Calculated properties

Q: What does EAM (force field) give for TiTaCo3Ag in R3m (remark: without LO-TO splitting)?
A: The highest phonon wavenumber at q = 0 (without LO–TO splitting) is 382 cm⁻¹.